r2SCAN meta-GGA gives CaFe2O4-type strontium yttrate (gap: HSE06, wavelength: 589, thickness: 500) a calculated Kane energy at the minimum direct band gap of 0.00 eV.
r2SCAN meta-GGA predicts that Ba2TiOF6 (space group Cc) (gap: own, wavelength: 589, thickness: 500) has a calculated Kane energy at the minimum direct band gap of 0.02 eV.
r2SCAN+rVV10 predicts that InAlSeS2 (space group P61) has a calculated Kane energy at the minimum direct band gap of 0.86 eV.
r2SCAN meta-GGA gives HgMgSe2 (space group Pmn2_1) a calculated Kane energy at the minimum direct band gap of 2.64 eV.
r2SCAN meta-GGA gives zincospiroffite (O8Te3Zn2) (gap: HSE06, wavelength: 589, thickness: 500) a calculated Kane energy at the minimum direct band gap of 0.29 eV.
r2SCAN meta-GGA gives BBrO3Pb2 (space group P321) a calculated Kane energy at the minimum direct band gap of 0.98 eV.